Calculated properties

crystal  space group  case  method  remark  substitutional energy [eV]
CsK3Mg2Pb2  Pm  Sc substituting for Mg, 1 in 8  PET-OMAD-S+D3(BJ) (machine-learned potential)  -  1.06
alpha-Si3N4  -  substitutional gold on the silicon site (AuSi) (site 2 of 2), 1 out of 12  DFT (PBEsol)  -  9.54
Zr2PdNi3In2  P-4m2  Hf substituting for Zr, 1 in 8  PET-MAD-S 1.6 (machine-learned potential)  -  0.09
In2Si2O7  Fd-3m, No. 227  substitutional hydrogen on the oxygen site (HO) (4-fold site), 1 out of 28  HSE06 hybrid DFT  doubtful: it includes the strain energy of another functional's geometry  5.99
Ba2Sn3S8  C2/m  Br substituting for S (site 2 of 3), 1 in 16  MACE-MPA-0 (machine-learned potential)  -  -0.92
Ga2AlB2P5  Cm  Ge substituting for Ga (site 2 of 2), 1 in 10  r2SCAN+SOC  doubtful: it includes the strain energy of another functional's geometry  1.79
cubic Hf3N4  I-43d  Lu substituting for Hf, 1 in 24  SOGGA11  -  2.16
Fe2Si3  P-3m1  Ru substituting for Fe, 1 in 18  DFT (PBEsol)  -  0.41
ScZrAl  I4mm, No. 107  substitutional tantalum on the zirconium site (TaZr), 1 out of 9  SevenNet-l3i5 (machine-learned potential)  doubtful: it relaxed to a cell whose proportions differ from the given one's by over 8%  0.64
LaNiBi  P63/mmc, No. 194  substitutional cadmium on the bismuth site (CdBi), 1 out of 12  PET-MAD-S 1.6 (machine-learned potential)  -  1.64
rock-salt ScN  Fm-3m, No. 225  substitutional rhenium on the scandium site (ReSc), 1 out of 16  DFT (PBEsol)  -  3.91
RbTlBr3  R-3, No. 148  substitutional tin on the thallium site (SnTl) (site 1 of 2), 1 out of 6  DFT-LDA  doubtful: it includes the strain energy of another functional's geometry  -0.47
NbS  P-3m1  Sc substituting for Nb, 1 in 18  PET-OMat-S (machine-learned potential)  -  -1.97
In3GaAs4  P-4m2, No. 115  substitutional zinc on the indium site (ZnIn) (site 3 of 3), 1 out of 12  r2SCAN meta-GGA  -  0.70
CdZn5S3Se3  Cm, No. 8  substitutional aluminum on the zinc site (AlZn) (site 3 of 5), 1 out of 15  PBEsol+D3(BJ)  doubtful: it includes the strain energy of another functional's geometry  0.81
MgY2Sn9  P4/mmm, No. 123  substitutional lutetium on the yttrium site (LuY), 1 out of 4  r2SCAN meta-GGA  -  0.52
Bi2MoO6  P42/mnm, No. 136  substitutional niobium on the molybdenum site (NbMo), 1 out of 4  DFT (PBEsol)  -  -1.45
enargite-type Cu3SbS4  -  substitutional bismuth on the sulfur site (BiS) (site 3 of 3), 1 out of 16  r2SCAN meta-GGA  -  1.45
Zr2IrP  P-1  Nb substituting for Zr (next to 3 Ir and 4 P), 1 in 16  r2SCAN meta-GGA  -  1.02
YAG (Y3Al5O12)  Ia-3d, No. 230  substitutional zirconium on the yttrium site (ZrY), 1 out of 12  DFT (PBEsol)  -  2.20
Mg9GaSn2  P4/mmm, No. 123  substitutional zinc on the tin site (ZnSn), 1 out of 8  DFT-LDA  doubtful: it includes the strain energy of another functional's geometry  0.51
ScFe4Ga  F-43m, No. 216  substitutional copper on the iron site (CuFe), 1 out of 16  BEEF-vdW  doubtful: it includes the strain energy of another functional's geometry  0.26
Mg2Pt3Si  R-3m  Cu substituting for Mg, 1 in 8  LAK  doubtful: it includes the strain energy of another functional's geometry  1.27
Ga2AsSb  Pmn21, No. 31  substitutional aluminum on the gallium site (AlGa) (site 3 of 4), 1 out of 16  DFT (PBEsol)  -  -0.09
KLaGeSe4  P21  Br substituting for Se (site 4 of 4), 1 in 16  MACE-MPA-0+D3(BJ) (machine-learned potential)  -  -0.23
YZnNiGe2  I-4m2  La substituting for Y, 1 in 5  r2SCAN meta-GGA  -  -0.10
ScZrRh2  P4/mmm, No. 123  substitutional tungsten on the scandium site (WSc), 1 out of 8  HSE06 hybrid DFT  -  2.79
CaLa2ZrO6  R3, No. 146  substitutional cerium on the lanthanum site (CeLa) (site 2 of 2), 1 out of 6  SevenNet-l3i5 (machine-learned potential)  -  0.63
Pd3NiSi4  Pm, No. 6  substitutional gallium on the silicon site (GaSi) (site 2 of 4), 1 out of 16  HSE06 hybrid DFT  -  -0.36
TaNbMoRh  F-43m, No. 216  substitutional gold on the rhodium site (AuRh), 1 out of 8  r2SCAN+D3(BJ)  -  1.39
KFeFCl2  P4/mmm, No. 123  substitutional bromine on the fluorine site (BrF), 1 out of 6  r2SCAN meta-GGA  -  3.14
KNaTl2O2  Cm, No. 8  substitutional lead on the thallium site (PbTl) (site 1 of 2), 1 out of 12  PET-OMat-S (machine-learned potential)  -  0.02